Computed values

| crystal | symmetry | system | method | remark | result | measured |
|---|---|---|---|---|---|---|
| ordered Ga$_{0.5}$Al$_{0.5}$Sb | P-4m2, #115 | interstitial Mn atom, ordered alloy | r2SCAN+rVV10 with HSE06 band edges | not converged with the cell's size; a lower state may be missing; spin-orbit coupling matters here, and is left out; less sure for a partly filled d or f shell | ε(+/0) − E$_{v}$ 1.08 eV; E$_{c}$ − ε(+/0) 0.01 eV | - |
| wurtzite GaN | P63mc | Be on Ga's site next to P on N's site, in its lowest form at each charge | r²SCAN | not checked against measurements | ε(0/-) − E$_{v}$ 0.76 eV; linear pressure coefficient of ε(0/-1) − E$_{VBM}$ 5 meV/GPa; pressure coefficient of E$_{C}$ − ε(0/-1) 31 meV/GPa | - |
| MgZnSe2 | P-4m2 | P on Mg's site, an ordered alloy | r2SCAN+rVV10 with HSE06 band edges | a charge may not be stable; the host's gap may be too narrow | ε(2+/+) − E$_{v}$ 0.64 eV; E$_{c}$ − ε(2+/+) 2.30 eV | - |
| TiZrPb$_{2}$O$_{6}$ | R3m, #160 | Li substitutional on Zr | r2SCAN with HSE06 band edges | the host's gap is unsure; the carriers probably lie mostly on the host's atoms | ε(-/3-) − E$_{v}$ 0.55 eV; E$_{c}$ − ε(-/3-) 3.33 eV | - |
| rhombohedral LaAlO3 | R-3c | Mg on Al's site, net spin 1 μB at charge 0 and 0 μB at charge -1 | DD-r2SCAN | - | ε(0/-) − E$_{v}$ 0.70 eV; E$_{c}$ − ε(0/-) 5.54 eV | - |
| zinc-blende CdTe | - | Sb substitutional on Cd | DD-RSH-CAM | spin-orbit coupling matters here, and is left out; a lower state may be missing; a charge may not be stable | ε(0/-) − E$_{v}$ 1.89 eV; E$_{c}$ − ε(0/-) 0.08 eV | CdTe (phase not stated): defect level above the valence band = 65 meV (for Sb, 1.6 K, acceptor, conducting p-type film, photoluminescence) |
| β-Ga$_{2}$O$_{3}$ | - | S substitutional on O neighboring an O monovacancy, O sites with 3 Ga ligands, mean bond length 1.91 Å, and 4 Ga ligands, mean bond length 2.01 Å, net spin moment 0 μB when the charge is +2 and 1 μB when it is +1, metastable geometry at charge +1 | r²SCAN | one charge is never the lowest (negative U); one charge would lose its carrier to a band; this method missed its lab check | ε(2+/+) − E$_{v}$ 3.07 eV; E$_{c}$ − ε(2+/+) -0.05 eV | - |
| Al$_{3}$YN$_{4}$ | Cm, #8 | Re substitutional on Y, ordered alloy | G0W0 from r2SCAN + r2SCAN relaxation energies | spin-orbit coupling matters here, and is left out; less sure for a partly filled d or f shell; the host's gap may be too narrow; not converged with the cell's size; not checked against measurements | ε(+/0) − E$_{v}$ 2.90 eV | - |
| diamond cubic Si | - | substitutional Se atom neighboring a substitutional Te atom, N↑ − N↓ equivalent to 0 μB at q = +2 and 1 μB at q = +1 | HSE06 | - | ε(2+/+) − E$_{v}$ 0.77 eV; E$_{c}$ − ε(2+/+) 0.37 eV | - |
| one excess Ti atom in amorphous Si-rich silicon nitride (SiN) hydrogenated to 13 at.% H | - | averaged over the lowest-energy site in each cell | PBEsol on r2SCAN geometries | not checked against measurements; the glass is a bond-switching model; this method may prefer other sites | ε(2+/+) − E$_{v}$ 0.27 eV | - |
| stibnite (Sb$_{2}$S$_{3}$) | - | interstitial Pd atom | HSE06 | a lower state may be missing; less sure for a partly filled d or f shell; a charge may not be stable; this method missed its lab check | ε(4+/2+) − E$_{v}$ 0.25 eV; E$_{c}$ − ε(4+/2+) 1.59 eV | - |
| Ga3AlP4 | P-43m | Sn on Al's site, an ordered alloy | HSE06 + a hydrogenic model with r2SCAN's band mass | this method missed its lab check | ε(+/0) − E$_{v}$ 2.25 eV; E$_{c}$ − ε(+/0) 0.04 eV | - |
| alpha-BeO | - | Rh substitutional on Be | DD-RSH-CAM | less sure for a partly filled d or f shell; the host's gap may be too wide | ε(-/2-) − E$_{v}$ 8.85 eV; E$_{c}$ − ε(-/2-) 2.81 eV; ε(2-/3-) − E$_{v}$ 9.52 eV; E$_{c}$ − ε(2-/3-) 2.14 eV | - |
| HfSiO4 | I41/amd | interstitial N | r2SCAN with HSE06 band edges | a lower state may be missing; the host's gap may be too narrow | ε(0/-) − E$_{v}$ 3.05 eV; E$_{c}$ − ε(0/-) 4.19 eV; ε(-/3-) − E$_{v}$ 4.76 eV; E$_{c}$ − ε(-/3-) 2.48 eV | - |
| polar orthorhombic ZrO$_{2}$ | - | Re substitutional on Zr | DD-RSH-CAM | spin-orbit coupling matters here, and is left out; less sure for a partly filled d or f shell | ε(-/4-) − E$_{v}$ 5.42 eV; E$_{c}$ − ε(-/4-) 1.06 eV | - |
| luzonite Ga$_{0.75}$Al$_{0.25}$As | P-43m, #215 | Nb substitutional on Al, ordered alloy | DD-RSH-CAM | less sure for a partly filled d or f shell | ε(+/0) − E$_{v}$ 0.39 eV; E$_{c}$ − ε(+/0) 1.51 eV | - |
| Al$_{7}$BN$_{8}$ | Cm, #8 | Ce substitutional on B, ordered alloy | G0W0 from r2SCAN + r2SCAN relaxation energies | less sure for a partly filled d or f shell; the host's gap may be too narrow; a doubtful quasiparticle; not converged with the cell's size; not checked against measurements | ε(+/0) − E$_{v}$ 2.54 eV | - |
| cubic ZnS | - | Ag substitutional on Zn neighboring an interstitial H atom, energetically preferred configuration in each charge state | DD-r2SCAN | the pair may not be bound; not checked against measurements | ε(0/2-) − E$_{v}$ 3.23 eV; linear pressure coefficient of ε(0/-2) − E$_{VBM}$ -8 meV/GPa; pressure coefficient of E$_{C}$ − ε(0/-2) 70 meV/GPa | - |
| ordered AlSb$_{0.125}$As$_{0.875}$ | F-43m, #216 | Sn substitutional on Al, ordered alloy, 16e, As×4 at 2.48 Å on average | HSE06 | this method missed its lab check | ε(+/0) − E$_{v}$ 1.62 eV; E$_{c}$ − ε(+/0) 0.05 eV | - |
| OH on As's site in free-standing monolayer arsenene (buckled honeycomb) | - | - | HSE06 | such values missed their lab check | ε(+/0) − E$_{v}$ -0.19 eV; E$_{c}$ − ε(+/0) 2.46 eV; (+1/0) charge transition level relative to the vacuum level -6.04 eV; ε(0/-) − E$_{v}$ 1.87 eV; E$_{c}$ − ε(0/-) 0.41 eV; (0/-1) charge transition level relative to the vacuum level -3.99 eV | - |
| cubic BAs | F-43m | As on B's site next to Si on B's site, in its lowest form at each charge | HSE06 | not checked against measurements | ε(0/-) − E$_{v}$ 1.57 eV; linear pressure coefficient of ε(0/-1) − E$_{VBM}$ 0 meV/GPa; pressure coefficient of E$_{C}$ − ε(0/-1) -7 meV/GPa | - |
| diamond (C) | - | nitrogen–vacancy centre, N↑ − N↓ equivalent to 0 μB at q = +1 and 1 μB at q = 0 | HISS | may be a broken-symmetry spin state; this method missed its lab check | ε(+/0) − E$_{v}$ 0.76 eV; E$_{c}$ − ε(+/0) 5.26 eV | - |
| rutile TiO2 | P42/mnm | Cr on Ti's site, net spin 0 μB at charge +2 and 1 μB at charge +1 | HSE06 | depends on the cell's size; the host itself traps this carrier about as well | ε(2+/+) − E$_{v}$ 0.49 eV; E$_{c}$ − ε(2+/+) 2.93 eV | - |
| Si2N2O | Cmc21 | N on O's site next to interstitial H, in its lowest form at each charge | HSEsol | one charge would lose its carrier to a band; not checked against measurements | ε(+/0) − E$_{v}$ -0.01 eV; linear pressure coefficient of ε(+1/0) − E$_{VBM}$ 11 meV/GPa; pressure coefficient of E$_{C}$ − ε(+1/0) 48 meV/GPa | - |
| Zn_i in amorphous Y$_{2}$O$_{3}$ | - | averaged over the lowest-energy site in each cell | PBEsol on r2SCAN geometries | not checked against measurements; a learned potential made the glass | ε(2+/0) − E$_{v}$ 2.49 eV | - |
| α-Ge | - | substitutional Tc atom, N↑ − N↓ equivalent to 1 μB at q = 0 and 0 μB at q = -1 | HSE06 | - | ε(0/-) − E$_{v}$ 0.10 eV; E$_{c}$ − ε(0/-) 0.69 eV | - |
| Mg_i in amorphous Na$_{2}$Si$_{2}$O$_{5}$ | - | averaged over the lowest-energy site in each cell | r²SCAN | not checked against measurements; a learned potential made the glass; a charge between them is left out, as it didn't stay on the guest | ε(2+/0) − E$_{v}$ 3.47 eV | - |
| ordered Sc$_{0.125}$Al$_{0.875}$N | Cm, #8 | Br substitutional on N, alloy with ordered site occupancy, 2a crystallographic site with 4 adjacent aluminum atoms, 1.94 Å away on average | DD-RSH-CAM | - | ε(2+/0) − E$_{v}$ 5.60 eV; E$_{c}$ − ε(2+/0) 0.40 eV | - |
| ordered In$_{0.125}$Al$_{0.875}$N | Cm, #8 | interstitial Pd atom, ordered alloy | r2SCAN with HSE06 band edges | a lower state may be missing; less sure for a partly filled d or f shell; the host's gap may be too narrow | ε(+/0) − E$_{v}$ 1.67 eV; E$_{c}$ − ε(+/0) 2.86 eV | - |
| an adatom of Y on free-standing monolayer 1T-PtSe2 | - | - | r2SCAN+rVV10 | the same atoms are lower as another defect; such values missed their lab check | ε(+/0) − E$_{v}$ 0.41 eV; E$_{c}$ − ε(+/0) 1.16 eV; (+1/0) charge transition level relative to the vacuum level -5.54 eV; ε(0/-) − E$_{v}$ 1.06 eV; E$_{c}$ − ε(0/-) 0.51 eV; (0/-1) charge transition level relative to the vacuum level -4.89 eV | - |
| wurtzite AlN | P63mc | Zn on Al's site next to a vacancy of Al, net spin 3 μB at charge -1 and 2 μB at charge -2 | HISS | the spin is unsure; the pair isn't bound at some charges; this method missed its lab check | ε(-/2-) − E$_{v}$ 2.76 eV; E$_{c}$ − ε(-/2-) 3.86 eV | - |
| Aurivillius-phase SrBi2Ta2O9 | Cmc21 | Mn on Sr's site | HSE06 | less sure for a partly filled d or f shell; the host's gap is unsure; this method missed its lab check | ε(+/0) − E$_{v}$ 1.60 eV; E$_{c}$ − ε(+/0) 2.16 eV | - |